a-SiOCN containing 11 at.% H (Si40O40N18C10H14 cell), reaction Si-O + HBr → Si-Br + H-O of one molecule with one Si-O bond, reactant complex at a single typical site: bond length 1.62 Å, Si under attack with 3 O and 1 N neighbors, departing O with 2 Si neighbors and a bond angle of 120° by r2SCAN+rVV10 (remark: the glass is a bond-switching model) => distance from the attacked Si to the leaving O 1.62 Å, distance from the attacked Si to the molecule's Br 4.32 Å, distance from the molecule's Br to the transferred H 1.45 Å, distance from the leaving O to the transferred H 3.82 Å
organosilicate glass (SiCOH) with one methyl group to each Si (modelled as Si22C22O33H66), reaction Si-O + CH3OH → Si-OCH3 + H-O of one molecule with one Si-O bond, at one 1.63 Å bond picked for a low transition state, with the attacked Si bonded to 3 O and 1 C, and the leaving O to 2 Si at an angle of 132° to the bond, with the molecule beside it, before it reacts by r2SCAN+rVV10 (remark: the glass is a bond-switching model) => distance from the attacked Si to the leaving O 1.64 Å, distance from the attacked Si to the molecule's O 3.36 Å, distance from the molecule's O to the transferred H 0.97 Å, distance from the leaving O to the transferred H 1.82 Å
amorphous SiO2 of low density, reaction Si-O + HCl → Si-Cl + H-O of one molecule with one Si-O bond, at one 1.62 Å bond picked as typical, with the attacked Si bonded to 4 O, and the leaving O to 2 Si at an angle of 129° to the bond, with the molecule beside it, before it reacts by r2SCAN+rVV10 (remark: the glass is a bond-switching model) => distance from the attacked Si to the leaving O 1.63 Å, distance from the attacked Si to the molecule's Cl 3.87 Å, distance from the molecule's Cl to the transferred H 1.28 Å, distance from the leaving O to the transferred H 2.28 Å
amorphous SiO2 with one OH group per six Si atoms (Si36O75H6 model), reaction Si-O + HBr → Si-Br + H-O of one molecule with one Si-O bond, at one typical 1.61 Å bond of the attacked SiO4 unit, leaving O shared by 2 Si with a bond angle of 170°, transition-state values by r2SCAN+rVV10 (remark: the glass is a bond-switching model; the attacked bond doesn't fully break; a higher saddle may lie on the way) => distance from the attacked Si to the leaving O 1.81 Å, distance from the attacked Si to the molecule's Br 2.86 Å, distance from the molecule's Br to the transferred H 3.64 Å, distance from the leaving O to the transferred H 0.99 Å